Computed values

compound	symmetry	system	functional	remark	surface energy [J/m2]
RbW<sub>2</sub>O<sub>6</sub>	R3m	(01-15) surface plane	DFT (r2SCAN)	-	0.62
LaPd4Sb2	P42/mnm	(211) surface	DFT (r2SCAN)	-	0.98
KSr6	R-3	(21-30) surface	DFT (r2SCAN)	perhaps lowered by a distortion	0.30
Ag2InBSe4	I-4	(100) surface	DFT (r2SCAN)	-	0.53